Calculated properties

| formula | case | theory | remark | ⁷¹Ga quadrupole coupling constant (C_Q) [MHz] |
|---|---|---|---|---|
| low-density amorphous InGaZnO4 (5.53 g/cm³) | Ga atom (bonded to 4 O; 3.61 Å from the defect) at an O vacancy (charge +2; the missing O was bonded to 3 In and 1 Ga; nearest metals Ga at 2.1 Å, In at 2.3 Å, In at 2.6 Å, In at 2.6 Å and Ga at 3.3 Å) | LAK on r2SCAN geometries | such values missed their lab check; a learned potential made the glass; includes a lasting rearrangement of the glass; the sign means little, as η is near 1 | -27.8 |